{"compound": "Cs4SrSn3Se9", "space_group": "R3", "system": "neutral Se vacancy", "method": "r2SCAN", "vacancy-induced change in total magnetic moment [μB]": 0.00}
{"compound": "Zr₄O₅N₂", "space_group": "I4cm", "method": "HSE06", "theoretical direct band gap [eV]": 3.78, "theoretical band gap including spin-orbit coupling [eV]": 3.62, "density [g cm⁻³]": 6.04, "ΔE vs. competing phases [meV/atom]": 15}
{"compound": "Ni₇GeO₁₆", "space_group": "P3̄m1", "method": "r2SCAN+U+rVV10", "shear modulus of elasticity [GPa]": 54, "modulus of elasticity [GPa]": 134}
{"compound": "Hf4GaSi", "space_group": "P4/mcc", "system": "(211) surface", "method": "RPBE", "remark": "on (211), next to Hf", "DFT-RPBE N₂ dissociation barrier relative to the adsorbed molecule [eV]": 0.90}